Simulation summary

crystal	space group	case	functional	remark	electron effective mass [electron masses]
Mo$_2$S$_3$Se	P$\bar{3}$m1	-	GLLB-SC	-	0.71
Hf$_2$ZrTiO$_8$	P$\bar{4}$2m	-	PW91	doubtful	1.97
Cd$_2$SnSiO$_6$	R3	-	r2SCAN+D3(BJ)	-	0.25
rhombohedral aluminium carbide	R$\bar{3}$m	under biaxial strain of +1.6% in the (0001) plane	PBE+D3	doubtful	0.34